Computed values

V-Ru-Fe compound V5Ru2Fe [I4/mmm, No. 139], (100) facet, 6.2 Å slab by DFT (r2SCAN) -> N(E) within ~0.2 eV of E_F 1.034 states/eV per atom
La4CuZn [P4/mmm] by vdW-DF3-opt1 -> N(E) within ~0.2 eV of E_F 1.240 states/eV per atom
Mg4IrRhGe2 (magnesium iridium rhodium germanide) [P-6m2, No. 187], (11-20) facet, 8.5 Å slab by hybrid DFT (HSE06) (remark: doubtful) -> N(E) within ~0.2 eV of E_F 0.266 states/eV per atom
Hf2TaSe6 (hafnium tantalum selenide) [C2/m, No. 12], isolated sheet, 2-layer by HSE06+D3(BJ) -> N(E) within ~0.2 eV of E_F 0.257 states/eV per atom
Rh-Pt compound RhPt5, (100) surface slab, ~10 Å thick, outermost Pt replaced by Ir by DFT (r2SCAN) -> N(E) within ~0.2 eV of E_F 1.569 states/eV per atom
VNbO4 (vanadium niobium oxide) [P-421m, No. 113], (100) facet, 9.4 Å slab by DFT (PBEsol) -> N(E) within ~0.2 eV of E_F 0.417 states/eV per atom, spin polarization ratio near the Fermi energy 94.44 %, largest single-site spin moment (m_max) 1.805 μB
NiCu5Al6 [Cmmm], (010) surface, 18.5 Å film by DFT (PBEsol) -> N(E) within ~0.2 eV of E_F 0.232 states/eV per atom
Ba-Ag-Sn compound Ba3Ag2Sn2 [C2/m, No. 12], (001) facet, 7.8 Å slab by hybrid DFT (HSE06) -> N(E) within ~0.2 eV of E_F 0.577 states/eV per atom
Ca-Pt-Ga compound CaPtGa [P-6m2, No. 187], (11-20) facet, 4.3 Å slab by DFT (r2SCAN) (remark: doubtful) -> N(E) within ~0.2 eV of E_F 0.512 states/eV per atom
Fe-Pd-Ni compound Fe2PdNi2 [P4/mbm, No. 127], (100) facet, 6.7 Å slab by DFT (r2SCAN) -> N(E) within ~0.2 eV of E_F 0.714 states/eV per atom, spin polarization ratio near the Fermi energy -64.41 %, largest single-site spin moment (m_max) 3.218 μB
Pd-Au-Ag-In compound PdAuAgIn [I-4m2, No. 119], (100) facet, 6.2 Å slab by r2SCAN+SOC -> N(E) within ~0.2 eV of E_F 0.346 states/eV per atom
Sr-Au-Al compound Sr3Au4Al2 [C2/m, No. 12], (010) facet, 9.1 Å slab by HISS -> N(E) within ~0.2 eV of E_F 0.392 states/eV per atom
Pt-Ag compound PtAg2 [P2/m, No. 10], (100) facet, 20.8 Å slab by BEEF-vdW -> N(E) within ~0.2 eV of E_F 0.409 states/eV per atom
V-W-Cr compound V4W3Cr [P4/mmm, No. 123], (110) facet, 4.3 Å slab by hybrid DFT (HSE06) -> N(E) within ~0.2 eV of E_F 1.120 states/eV per atom
V-Rh compound VRh3 [P63/mmc, No. 194], (0001) facet, 12.8 Å slab by hybrid DFT (HSE06) -> N(E) within ~0.2 eV of E_F 0.748 states/eV per atom
L21 TiFe2Ga by DFT (r2SCAN) (remark: doubtful) -> N(E) within ~0.2 eV of E_F 1.140 states/eV per atom, Fermi velocity averaged over the Fermi surface 2.040 10⁵ m/s, spin polarization ratio near the Fermi energy -58.98 %, largest single-site spin moment (m_max) 2.570 μB